Calculated properties

At the ωB97M-V/SMD//B3LYP-D4 with no outer waters level, aqueous [Cd(C4H4O6)(OH)(H2O)2]⁻ (distorted octahedral, singlet, ligand bound by 2 alcohol OH and 1 carboxyl O, protonated at coordinated alcohol O ×2; ligand, in any protonation state: L-tartrate) shows a net atomic charge of cadmium from intrinsic atomic orbitals of 1.56 e, an intrinsic atomic orbital charge on the L-tartrate ligand of -1.77 e, a mean q$_{IAO}$ per H₂O ligand of 0.02 e, a partial charge on the hydroxide ligand from intrinsic atomic orbital analysis of -0.83 e and a q$_{IAO}$(most positive H) of 0.429 e.